DFT-PBEsol gives the (1 0 0) surface plane of TiAl2 (space group Pmmn) (7.7 Å thick film) a surface energy of 1.6 J/m2.

SevenNet-l3i5 (machine-learned potential) predicts that the (0 0 1) surface plane of CaIn2Ir4Sn4 (space group I-42m) (9.6 Å thick film) has a surface energy of 0.6 J/m2.

DFT-HSE06 predicts that the (110) surface of MnFe4Ni5 (space group P4/m) (11.7 Å film) (remark: doubtful: it includes the strain energy of another functional's geometry) has a surface energy of 2.1 J/m2.

DFT-r2SCAN predicts that the (11-20) surface plane of Ta2MoCrN4 (space group P-6m2) (4.2 Å thick film) has a surface energy of 2.5 J/m2.

r²SCAN+SOC predicts that the (0 1 0) surface plane of PtSn4-type IrSn4 (17.2 Å thick film) (remark: doubtful: it includes the strain energy of another functional's geometry) has a surface energy of 0.7 J/m2.

DFT-r2SCAN gives the (0 1 0) surface plane of Pt5PdGe2Si (space group Amm2) (5.7 Å thick film) a surface energy of 1.4 J/m2.

DFT-HSE06 predicts that the (1 1 0) surface plane of Ta2Ni3 (space group P4/nmm) (8.9 Å thick film) (remark: doubtful: it includes the strain energy of another functional's geometry) has a surface energy of 2.5 J/m2.

MS-PBEl gives the (0 0 1) surface plane of Ba4ZnO (space group Cmcm) (10.7 Å thick film) (remark: doubtful: it includes the strain energy of another functional's geometry) a surface energy of 0.3 J/m2.

TM gives the (0001) surface plane of C40 TiSi2 (space group P6_222) (6.5 Å thick film) a surface energy of 2.3 J/m2.

DFT-HSE06 gives the (1 0 0) surface plane of LaRuGe3 (space group I4mm) (6.6 Å thick film) (remark: doubtful: it includes the strain energy of another functional's geometry) a surface energy of 1.2 J/m2.

SevenNet-0 (machine-learned potential) predicts that the (001) surface of SrY2F8 (space group C2) (15.4 Å film) has a surface energy of 0.4 J/m2.

DFT-PBEsol predicts that the (010) surface of SrI2 (space group Pbca) (22.7 Å film) has a surface energy of 0.2 J/m2.

SOGGA predicts that the (0 1 0) surface plane of YPd6Zn5 (space group Cmmm) (18.5 Å thick film) (remark: doubtful: it includes the strain energy of another functional's geometry) has a surface energy of 1.7 J/m2.

HISS gives the (0 1 0) surface plane of La2CuSn6 (space group Amm2) (4.5 Å thick film) (remark: doubtful: it includes the strain energy of another functional's geometry) a surface energy of 0.8 J/m2.

DFT-r2SCAN gives the (1 0 0) surface plane of MgLa2Y (space group C2/m) (7.8 Å thick film) a surface energy of 0.8 J/m2.

DFT-HSE06 gives the (11-20) surface of CsLaTe2 (space group R3m) (7.0 Å film) a surface energy of 0.4 J/m2.